Computed values

Within DFT-LDA, Rb₂SrPbBr₆ (No. 14) (uniaxial ε_[100] = -3.6%, ε_⊥ = 0) is found to have a hole conductivity effective mass (directional harmonic mean) of 0.491 m_0. Within PBE0, Ge₂BiSbSe₅ (No. 160) (remark: doubtful: the step to a band edge, which was taken from another method's bands, may not hold here) is found to have a theoretical band-gap energy of 0.5 eV. TiWCu₄ (No. 216) was studied in SCAN, where its net spin moment equals 0.5 Bohr magnetons per atom. Within DFT (PBEsol), SnSi₆Ge₇ (No. 160) (uniaxial ε_[0001] = +2%, ε_⊥ = 0) is found to have an average nearest-neighbor distance ⟨d_NN⟩ of 2.434 Å, a min. Ge–1NN distance of 2.406 Å and a longest Ge–neighbour distance in the first coordination sphere of 2.675 Å.